Q: What does DFT-r2SCAN give for Tl2Ca2O5 (Cmc21)?
A: The calculated E_g is 1.32 eV.

Task: estimate the a fit to the RPA's screening (on r²SCAN's bands) result for tetragonal Al2CuLiSe4 (I-4, tetragonal).
Answer: inverse screening radius 1.19 Å⁻¹

Task: estimate the DFT-PBE result for MoCoSi (Cmcm).
Answer: net spin moment 0.00 μB per atom

Task: estimate the spin-polarised G₀W₀@HSE06 (with PBE+U's spin-orbit coupling added) result for MnF3 (C2221) (start: HSE06).
Answer: G0W0(HSE06) quasiparticle gap including SOC 3.95 eV, exchange splitting of the conduction band minimum from G0W0 on top of HSE06 including spin-orbit coupling 2.42 eV and offset of the lowest unoccupied d level above the conduction band edge from HSE06-based G₀W₀ including spin-orbit coupling 0.00 eV

Task: estimate the r²SCAN+rVV10 result for Sr2MgWO6 (I4/m).
Answer: cell volume per atom 12.2 Å³/atom

Task: estimate the DFT-r2SCAN result for orthorhombic CrO4Pd (Cmmm, orthorhombic).
Answer: largest atom-resolved magnetic moment 1.56 Bohr magnetons, volume magnetization μ_0M 0.00 T and ferromagnetic stabilization energy relative to the lowest competing magnetic order -21 meV per magnetic atom

Task: estimate the r²SCAN+U result for triclinic Co2CrLiO4 (P-1, triclinic).
Answer: net spin moment 0.75 μB per atom

Q: What does r²SCAN+rVV10 give for rhombohedral InKSe2 (R-3m, rhombohedral) (remark: the crystal is unstable)?
A: The decomposition energy for Se(s) loss is 0.90 eV per Se atom.

Task: estimate the DFT-r2SCAN result for tetragonal C3N5Na5 (I4mm, tetragonal).
Answer: net spin moment 0.00 μB per atom

Task: estimate the DFT-PBE result for orthorhombic Gd4P2Se3 (Immm, orthorhombic).
Answer: crystallographic density D_x 6.30 g/cm3, signed distance to the hull of all other phases (positive above) 21 meV/atom and atomization energy per atom 5.04 eV atom⁻¹

Task: estimate the r²SCAN+U result for monoclinic AgF4Ni (P2/m, monoclinic).
Answer: net spin moment 0.17 μB per atom

Q: What does DFT-r2SCAN give for hexagonal Ba3N3V (P63/m, hexagonal)?
A: The cell volume per atom is 24.6 Å³/atom.